{"formula": "V8Au", "sg": "I4/mmm", "case": "(100) surface, 17.7 Å film", "xc": "DFT-r2SCAN", "remark": "doubtful: a missing or small moment may come from starting with too little spin, or none", "work function [eV]": 3.92}
{"formula": "tetragonal Ta3WMo2", "sg": "P4/mmm", "case": "(101) surface plane, 6.1 Å film", "xc": "DFT-r2SCAN", "work function [eV]": 3.85}
{"formula": "tetragonal BaAu2", "sg": "I41/amd", "case": "(110) surface plane, 7.8 Å film", "xc": "EV93", "work function [eV]": 2.31}
{"formula": "La5Se4S", "sg": "I4/mmm", "case": "(100) surface, 4.2 Å film", "xc": "DFT-r2SCAN", "work function [eV]": 2.40}
{"formula": "rhombohedral Pt7Ag6", "sg": "R-3m", "case": "(10-11) surface plane, 13.5 Å film", "xc": "mBEEF", "work function [eV]": 4.84}
{"formula": "TaAlSi", "case": "(0001)-cut slab, about 11 Å thick", "xc": "DFT-r2SCAN", "work function [eV]": 3.96}
{"formula": "Pd2Au3Sn2", "sg": "C2/m", "case": "(010) surface, 8.7 Å film", "xc": "DFT-r2SCAN", "work function [eV]": 4.66}
{"formula": "tetragonal CaPtGeSi2", "sg": "I4mm", "case": "(100) surface plane, 10.7 Å film", "xc": "DFT-HSE06", "work function [eV]": 4.09}
{"formula": "tetragonal SrIr2As2", "sg": "I4/mmm", "case": "(100) surface plane, 4.0 Å film", "xc": "DFT-r2SCAN", "work function [eV]": 4.59}
{"formula": "trigonal CuZnAs", "sg": "P-3m1", "case": "(0001) surface plane, 21.6 Å film", "xc": "WC", "work function [eV]": 5.13}
{"formula": "tetragonal CaMgGa2Al", "sg": "I-4m2", "case": "(100) surface plane, 10.6 Å film", "xc": "DFT-HSE06", "work function [eV]": 3.93}
{"formula": "orthorhombic TiNiGeSi", "sg": "Pmn21", "case": "(100) surface plane, 7.7 Å film", "xc": "DFT (LDA)", "work function [eV]": 4.54}
{"formula": "YbAu2Si2", "case": "(100)-cut slab, about 11 Å thick", "xc": "DFT-PBEsol", "work function [eV]": 4.44}
{"formula": "Ni2Sn3", "case": "(0001)-cut slab, about 12 Å thick, with In for the outermost Sn", "xc": "DFT (LDA)", "work function [eV]": 4.12}
{"formula": "rhombohedral Pt3Te2", "sg": "R32", "case": "(10-10) surface plane, 7.8 Å film", "xc": "DFT-HSE06", "work function [eV]": 4.79}
{"formula": "Mg5Ni", "sg": "P4/mmm", "case": "(110) surface, 8.8 Å film", "xc": "TASK", "work function [eV]": 3.58}